[r2SCAN and PBEsol+U] CrON in C2/m: electronic part of the relative permittivity (εel) = 18.0, vibrational part of the static dielectric constant = 5.15, optical refractive index = 4.24, n_max − n_min = 0.981, reflectivity below the band gap = 0.382, clamped-ion polarisability = 5.11 Å³ per formula unit